Calculated properties

r2SCAN run on tetragonal PtNi5Ga2 [#139], point defect Co_Pt, 1 in 4 finished: density of states within about 0.4 eV of the Fermi level = 0.643 states/eV per atom, spin polarisation near the Fermi level = -54.26 %, net spin moment of the cell = 9.089 μB, largest spin moment on one atom = 1.796 μB
r²SCAN+D3(BJ) run on 2H-tantalum disulfide, point defect Hf_Ta, 12.5% Hf finished: lattice constant a = 3.345 Å, lattice constant c = 12.12 Å, mean distance from the doped site to its 6 nearest neighbours = 2.520 Å, change in volume per atom = 1.682 %
PBEsol run on Nb3Zn [Pm-3n], neutral Zn vacancy, 32-atom cell, Nb-rich finished: formation energy = 3.09 eV
HSE06 run on hexagonal TiCu2 [#194], (10-10) slab, 4.2 Å film finished: work function = 3.56 eV
LDA run on Ba4N2HBr [R-3m], (11-20) surface, 8.0 Å film finished: electron affinity = 0.39 eV
r²SCAN+rVV10 run on Pb2CdO2I2, sheet finished: ionization potential = 5.89 eV
HISS run on Cs2SrSn2Se4 [C2/m], (010) surface, 4.2 Å film (remark: doubtful: the cells may differ in a second way, such as a distortion that only some of them made, so their differences needn't come from the stated change) finished: ionization potential = 4.78 eV
r2SCAN run on rhombohedral WSn3S4Se4 [#160], neutral point defect V_Sn, 48-atom cell finished: mean outward shift of the defect site's first shell of neighbours = 0.077 Å, largest shift of a host atom = 0.319 Å
MS0 run on trigonal Ge2As2Te5 [#164], point defect Sb_Ge, 1 in 8 (remark: doubtful: it includes the strain energy of another functional's geometry) finished: substitution energy = 0.46 eV
vdW-DF2 run on orthorhombic TaMoS3Te [#44], neutral point defect Mo_Te, 24-atom cell, from the pure elements (remark: doubtful: it includes the strain energy of another functional's geometry) finished: formation energy = 1.60 eV
PBEsol run on tetragonal Ta5Mo4Ni [#123] finished: lowest optical phonon at the zone centre (negative if imaginary) = 44.85 cm⁻¹
r2SCAN run on rhombohedral Ca2Pd3Bi [#166], point defect Sr_Ca, 6.25% Sr finished: density of states within about 0.4 eV of the Fermi level = 0.437 states/eV per atom
r2SCAN run on tetragonal Mg2CuAl [#99], point defect Ca_Mg (next to 1 Al, 4 Cu and 8 Mg), 1 in 16 finished: lattice constant a = 3.026 Å, lattice constant c = 7.698 Å, mean distance from the doped site to its 13 nearest neighbours = 3.100 Å, change in volume per atom = 2.438 %
rVV10 run on monoclinic CaCdI4 [#12], sheet, 1 layer finished: calculated smallest direct gap = 2.402 eV
LDA run on orthorhombic CaTi2O4 [#63], point defect Sb_Ca, 1 in 6 (remark: doubtful: it includes the strain energy of another functional's geometry) finished: substitution energy = 6.90 eV
r²SCAN+SOC run on triclinic Ag9AuSn4 [#2], close pair finished: density of states within about 0.4 eV of the Fermi level = 0.297 states/eV per atom
LDA run on orthorhombic PdGeS [#29], point defect P_Ge, 1 in 8 (remark: doubtful: it includes the strain energy of another functional's geometry) finished: substitution energy = 0.20 eV
HSE06 run on cubic Ba3BiO [#221], point defect Ge_Bi, 1 in 8 (remark: doubtful) finished: substitution energy = 0.88 eV
GAM run on chalcopyrite-type BeSiP2 finished: calculated band gap = 1.61 eV
PBEsol run on Cu2ZnTiS4 [Pmn21] finished: formation energy = -0.77 eV per atom
r2SCAN run on IrPdZnSn [I-4m2], (100) surface, 10.3 Å film finished: mean distance to the nearest neighbour = 2.650 Å, distance between the film's outermost nuclei = 8.886 Å, shortest distance between two atoms = 2.554 Å
r²SCAN+rVV10 run on L10 CoPt [P4/mmm], Ga substituting for Pt, 1 in 16 finished: substitution energy = -0.17 eV
MACE-MPA-0+D3(BJ) (machine-learned potential) run on monoclinic LaHO2 [#11] finished: formation energy = -2.83 eV per atom
r2SCAN run on tetragonal ordered Hf0.25Zr0.5Ti0.25N [#119], neutral point defect V_N (next to 1 Hf, 2 Ti and 3 Zr), 32-atom cell, from the pure elements finished: formation energy = 3.36 eV